(010)-oriented β-Ga₂O₃ with a hydroxylated surface, 5.8 terminal and 5.8 bridge-bonded OH per nm², reaction O-H* + GaMe2(OiPr) → O-GaMe(OiPr)* + CH4 (first ligand exchange), surface supercell of 1.37 nm²; r²SCAN+rVV10 (remark: not checked against measurements; a surface atom is also pulled from its site; other bonds change too); E(separated products) − E(separated reactants): -2.49 eV; desorption energy of the gas-phase product: 0.13 eV
Ni(CO)₄* dissociation to Ni(CO)₃* and CO* on the Si-terminated NiSi₂(111) surface at a precoverage of 15.6 Ni nm⁻², A = 1.15 nm²; optB88-vdW//rev-vdW-DF2 (remark: this method puts whole depositions too far uphill; an adsorbed state may be short-lived; it may split as it lands); reaction energy at infinite separation of the adsorbed species: -2.62 eV
surface reaction [Mo(CH₃C(O)CHC(CH₂)O)(acac)]_ad → [Mo(acac)]_ad + [CH₃C(O)CHC(CH₂)O]_ad on the (111) facet of Mo, acac: acetylacetonate; optB88-vdW//rev-vdW-DF2 (remark: this method puts whole depositions too far uphill); reaction energy at infinite separation of the adsorbed species: -0.30 eV
elementary step CH₃NCCH* → CH₂NCCH* + H* on the Al/Cu-terminated θ-CuAl₂(101) surface; r²SCAN+rVV10//rev-vdW-DF2 (remark: not checked against measurements); reaction energy at infinite separation of the adsorbed species: 0.55 eV
amorphous Nb2O5, reaction Nb-O + H2 → Nb-H + H-O of one molecule with one Nb-O bond, at one 1.88 Å bond picked for a low transition state and for a low product, with the attacked Nb bonded to 5 O, and the leaving O to 2 Nb at an angle of 99° to the bond; r²SCAN+rVV10 (remark: this method missed its lab check on reaction energies; a learned potential made the glass; other bonds change too; the search is unsure in glasses with a metal; reducing the cations instead may be far more favourable; the attacked bond doesn't fully break); reaction energy relative to the gas-phase molecule and the pristine glass (negative = exothermic): -0.36 eV
*CHCHCCH + *O → *CHCCHC + *OH on Rh(100); RPBE//rev-vdW-DF2 (remark: not checked against measurements); reaction energy at infinite separation of the adsorbed species: -0.02 eV
amorphous SnO2, reaction Sn-O + H2 → Sn-H + H-O of one molecule with one Sn-O bond, at one typical bond; PBE0-D3(BJ) on r²SCAN+rVV10 geometries (remark: the same calculation in r2SCAN+rVV10 missed its lab check on reaction energies; a learned potential made the glass; the search is unsure in glasses with a metal; reducing the cations instead may be far more favourable; many such bonds gave no path; the attacked bond doesn't fully break); reaction energy relative to the gas-phase molecule and the pristine glass (negative = exothermic): 1.05 eV
Ge(100)-(2×1):F with one F on each dimer atom, etch step (*Ge)2GeF2 + F(g) → (*Ge)GeF3 + *Ge• (F• breaking the Ge-Ge back bond; once the site has reacted with 1 F2), cell area 1.28 nm²; rev-vdW-DF2//r²SCAN+rVV10 (remark: not checked against measurements; its electronic state is in doubt); product energy with respect to the separated reactants: -3.38 eV
decomposition of surface-bound SiCl₄ to surface-bound SiCl₃ and chlorine adatom on Ni(111); r²SCAN+rVV10//rev-vdW-DF2 (remark: not checked against measurements); reaction energy at infinite separation of the adsorbed species: -1.86 eV
α-cristobalite SiO2(101) with 4.9 single silanols per nm², reaction O-SiH2(NHtBu)* + OH → O-SiH(NHtBu)(OH)* + H (ligand's substitution by a radical; following O-H* + SiH2(NHtBu)2 → O-SiH2(NHtBu)* + tBuNH2; the grafted Si is bonded to one O of the surface), 1.63 nm² cell; rev-vdW-DF2//r²SCAN+rVV10 (remark: not checked against measurements); energy of reaction from isolated reactants to isolated products, at the best site identified: -1.89 eV
reaction Hf(NH2)CpCl* → HfCp(NH)Cl* + H* on Hf/N-terminated HfN(100); optB88-vdW//rev-vdW-DF2 (remark: this method puts whole depositions too far uphill); reaction energy at infinite separation of the adsorbed species: -0.49 eV
elementary step Si₃H₈(ads) → SiH₃SiH₂SiH₂(ads) + H(ads) on CO-precovered (5.7 nm⁻²) δ-Ni₂Si(100) with Ni termination, indexed in the b < a < c setting, A = 1.05 nm²; RPBE//rev-vdW-DF2 (remark: not checked against measurements; the layer rearranges into a higher form than its reference, and a lower one may exist; it may split as it lands); reaction energy at infinite separation of the adsorbed species: -0.15 eV
cyclo[C(CH₂CH)CHCHCHCH]* + O* → cyclo[C(CH₂C)CHCHCHCH]* + OH* on Ir(100); rev-vdW-DF2 (remark: not checked against measurements); reaction energy at infinite separation of the adsorbed species: -0.17 eV
the reaction Sc(CH3C(O)CHC(CH2)O)(acac)2* → Sc(acac)2* + CH3C(O)CHC(CH2)O* on Sc/Si-terminated ScSi(010) (axes c < a < b), acac: acetylacetonate; RPBE//rev-vdW-DF2 (remark: this method puts whole depositions too far uphill); reaction energy at infinite separation of the adsorbed species: -1.01 eV
the reaction Al(CH3)2Cl* → Al(CH3)2* + Cl* on Al/Co-terminated CoAl(110) precovered with 6.6 CH3 per nm², 0.91 nm² cell; rev-vdW-DF2 (remark: this method puts whole depositions too far uphill; the layer rearranges into a higher form than its reference, and a lower one may exist; an adsorbed state may be short-lived); reaction energy at infinite separation of the adsorbed species: 0.12 eV
reaction Zr(CH3)2Cp2* → Zr(cyclo[CCHCHCHCH])(CH3)2(Cp)* + H* on Si-terminated ZrSi2(021) (axes c < a < b); r²SCAN+rVV10//rev-vdW-DF2 (remark: this method puts whole depositions too far uphill); reaction energy at infinite separation of the adsorbed species: -0.83 eV
decomposition C₂H₅* → CH₃* + CH₂* on CuAl(001) in its η2 phase (Al/Cu-terminated, axes b < c < a); optB88-vdW//rev-vdW-DF2 (remark: not checked against measurements); reaction energy at infinite separation of the adsorbed species: -0.07 eV
the reaction Ta((CH3)3CN)(N(CH3)2)3* → Ta(N(CH3)2)3* + (CH3)3CN* on N-terminated ε-TaN(10-11); r²SCAN+rVV10//rev-vdW-DF2 (remark: this method puts whole depositions too far uphill); reaction energy at infinite separation of the adsorbed species: -1.48 eV
Si(111), with one H on each top Si atom, etch step (*Si)GeH(OH)2 + H(g) → *Si• + GeH2(OH)2(g) (H• breaking the last Ge-Si back bond, from the Ge side), 1.15 nm² cell; RPBE//r²SCAN+rVV10 (remark: not checked against measurements); net energy change from isolated reactants to isolated products: -1.22 eV; reaction energy from separated reactants to adsorbed products: -1.14 eV; desorption energy E_des of the volatile product: -0.08 eV
H-containing amorphous SiOCN (11 at.% H, simulated as Si₄₀O₄₀N₁₈C₁₀H₁₄), reaction Si-O + H2S → Si-SH + H-O of one molecule with one Si-O bond, local geometry of one site selected for a low transition state: Si–O 1.63 Å, Si–O–Si 144°, 4 O nearest neighbours at the attacked Si, 2 Si at the leaving O; PBE0-D3(BJ) on r²SCAN+rVV10 geometries (remark: the same calculation in r2SCAN+rVV10 missed its lab check on reaction energies; the glass is a bond-switching model); reaction energy relative to the gas-phase molecule and the pristine glass (negative = exothermic): -0.03 eV
CH₃OH* → CH₃O* + H* on Ru(10-15) with 1.2 2,4-dimethylpentadienyl ligands per nm² preadsorbed, 1.69 nm² cell, dmpd: 2,4-dimethylpentadienyl; rev-vdW-DF2 (remark: not checked against measurements); reaction energy at infinite separation of the adsorbed species: -0.76 eV
clean titanium (0001) surface, reaction SiH4 → SiH3* + H* (dissociative adsorption), surface supercell of 1.19 nm²; rev-vdW-DF2//r²SCAN+rVV10 (remark: not checked against measurements; its electronic state is in doubt; r2SCAN+rVV10's magnetism here may be an artefact); reaction energy relative to the separated reactants, product at the best site found: -2.77 eV
ZrSiO₄ in non-crystalline form, reaction Si-O + NH3 → Si-NH2 + H-O of one molecule with one Si-O bond, one site chosen for a low-lying TS, bond length 1.64 Å, attacked Si neighbors: 4 O, leaving O neighbors: 1 Si + 2 Zr, angles to the bond: 100°, 137°; rev-vdW-DF2 on r²SCAN+rVV10 geometries (remark: the same calculation in r2SCAN+rVV10 missed its lab check on reaction energies; a learned potential made the glass; other bonds change too; the search is unsure in glasses with a metal); reaction energy relative to the gas-phase molecule and the pristine glass (negative = exothermic): -0.15 eV
HfSiO₄ in non-crystalline form, reaction Hf-O + H2S → Hf-SH + H-O of one molecule with one Hf-O bond, one typical bond, r = 2.02 Å, θ(Hf–O–Hf) = 113°/147° to it, nearest neighbors of attacked Hf: 6 O, of leaving O: 3 Hf; PBE0-D3(BJ) on r²SCAN+rVV10 geometries (remark: the same calculation in r2SCAN+rVV10 missed its lab check on reaction energies; a learned potential made the glass; other bonds change too; the search is unsure in glasses with a metal; the attacked bond doesn't fully break; includes a lasting rearrangement of the glass); reaction energy relative to the gas-phase molecule and the pristine glass (negative = exothermic): 0.50 eV